r2SCAN predicts that WAl12 (Im-3, cubic) has an E_f of -0.07 eV/atom.